With HSEsol, we obtain for the (010) Cu2SnS3 surface (Imm2, orthorhombic) (11.4 Å thick film) a computed lowest direct band-gap energy E_dir of 0.807 eV.
Calculations on a neutral Cd-site vacancy in Cs3CdCl5 (I4/mcm, tetragonal) (36 atoms per supercell, pure elements as reference) with HSE (remark: doubtful: it includes the strain energy of another functional's geometry) yield a formation enthalpy of 5.1 eV.
Calculations on a neutral Ca vacancy in CaY2ZrAs4 (P2/m) (32-atom cell, from the pure elements) with SOGGA (remark: doubtful: it includes the strain energy of another functional's geometry) yield a formation enthalpy of 4.9 eV.
Calculations on As substituting for N in Al2NP (Pmc21) (1 in 16) with vdW-DF-cx yield a computed largest eigenvalue gap in the neighborhood of the Fermi level of 0.704 eV and a computed energy gap between occupied and unoccupied states of 0.704 eV.
With HSE, we obtain for the (100) CaCu2As2 surface (P4/nmm, tetragonal) (4.1 Å thick film) a density of states within about 0.2 eV of the Fermi energy of 0.372 states/eV per atom.
With PBEsol+D3(BJ), we obtain for a Na-on-K substitution in KBrF4 (I4/mcm, tetragonal) (substituted fraction x = 1/4) a computed largest eigenvalue gap in the neighborhood of the Fermi level of 2.928 eV and a computed energy gap between occupied and unoccupied states of 2.928 eV.
Calculations on Mg4ZrAg5 (P4/mmm) with HSE yield a computed band gap of 0.0 eV.
Calculations on the (110) CsHgBrI2 surface (P2_1/m, monoclinic) (10.2 Å thick film) with r²SCAN yield a γ_surf of 0.1 J/m².
With PET-MAD-S 1.6 (machine-learned potential), we obtain for neutral B on the Al site (site 1 of 2) in InAl2B2As5 (P1, triclinic) (30 atoms per supercell, pure elements as reference) a formation enthalpy of 1.8 eV.
With r²SCAN, we obtain for a neutral La vacancy in La4Ge3 (I-43d) (28-atom cell) an average nearest-neighbor outward relaxation at the defect site of -0.012 Å and a maximum displacement of a host atom from its unrelaxed position of 0.459 Å.
With GGA-PBEsol, we obtain for TiWCo3Pt3 (P-4m2, tetragonal) a V/N of 13 Å^3/atom.
Calculations on SrMoF6 (P312, trigonal) with GGA-PBEsol yield a max. atomic spin moment ms of 1.234 μB.
With SOGGA, we obtain for Au2Pd3Sn2 (C2/m, monoclinic) (remark: doubtful: it includes the strain energy of another functional's geometry) an E_form of -0.4 eV per atom.
With GGA-PBEsol, we obtain for BaSrAu4 (P6/mmm) a density of states within about 0.2 eV of the Fermi energy of 0.332 states/eV per atom, a VRH shear modulus G of 20.28 GPa, a VRH Young's modulus of 54.50 GPa, a single-crystal elastic constant C11 of 114.2 GPa, a single-crystal elastic constant C12 of 83.03 GPa and a single-crystal elastic constant C13 of 34.18 GPa.
With HSE, we obtain for BaNb6AgO9 (Pmm2) (middle pair) a density of states within about 0.4 eV of the Fermi energy of 0.167 states/eV per atom.
Calculations on ordered Ba0.75Sr0.25O2 (Immm, orthorhombic) with HSE yield a crystal density of 5.445 g/cm^3, a mean distance to the closest neighbouring atom of 1.864 Å, a lattice parameter along the a axis of 5.297 Å, a lattice constant b of 6.828 Å, a cell parameter along the c axis of 10.58 Å and a mean separation ⟨d⟩ between barium and its 10 closest neighbors of 2.751 Å.
With HSE, we obtain for the (100) Ta3Mo surface (P2_1/m, monoclinic) (10.6 Å thick film) a computed band gap of 0.0 eV.
With GGA-PBEsol, we obtain for the (010) surface of Au6Ag5Sn (C2/m) (8.7 Å film) a computed band gap of 0.0 eV.
With HISS, we obtain for Zr2CrTiMn2 (Cmcm, orthorhombic) (remark: doubtful: it relaxed to a cell whose proportions differ from the given one's by over 8%) a computed band gap of 0.0 eV.
With GGA-PBEsol, we obtain for the (001) CrCo2 surface (Cmcm, orthorhombic) (7.8 Å thick film) (remark: doubtful) a mean distance to the closest neighbouring atom of 2.353 Å, an extent of the slab's atomic coordinates along the surface normal of 5.875 Å and a shortest interatomic distance of 2.330 Å.
With PET-OMAD-S (machine-learned potential), we obtain for Be2Mg4Te3Se2S (Cm, monoclinic) an aggregate shear-wave velocity VS of 2.068 km/s and a θD from elastic constants of 235.7 K.
With HSE, we obtain for a neutral Nb-site vacancy in YNb2Pd9 (P4/mmm, tetragonal) (24-atom simulation cell) a density of states within about 0.4 eV of the Fermi energy of 0.202 states/eV per atom.
Calculations on a Cl-on-O substitution (site 4 of 4) in UCu2P2O10 (C2/m, monoclinic) (substituted fraction x = 1/20) with GGA-PBEsol yield a lattice parameter along the a axis of 14.30 Å, a lattice constant b of 5.867 Å, a cell parameter along the c axis of 5.088 Å, a mean shortest interatomic distance from the doping site of 2.066 Å and a change in cell volume per atom of 4.108 %.
With SevenNet-l3i5 (machine-learned potential), we obtain for the (001) Bi2SSe2 surface (Pnma, orthorhombic) (11.5 Å thick film) a γ_surf of 0.1 J/m².